Computed values

α-cristobalite SiO2(101) with 4.9 single silanols per nm², band of the O-H stretch of OH bonded to Hf (the highest in wavenumber of 3 such; one mode per cell) at the reacting site before the step Hf-O-H* + ZnEt2 → Hf-O-ZnEt* + C2H6 (earlier: HfCl4 binds at O-H and loses Cl as HCl, then H2O replaces the grafted group's Cl with OH, releasing HCl (three times)), 1.6 nm² cell | r2SCAN+rVV10 | mean length of the stretching bonds: 0.954 Å | Cartesian force constant between the bond's two atoms (along the bond): 53.3 eV/Å²